{"formula": "triclinic K₂Cd(SeO₄)₂·2H₂O", "sg": "P1̄, #2", "xc": "r2SCAN", "mean Bader charge (K) [e]": 0.89, "mean Bader charge (Cd) [e]": 1.44, "mean Bader charge (H) [e]": 0.64, "mean Bader charge (Se) [e]": 2.96, "mean Bader charge (O) [e]": -1.17}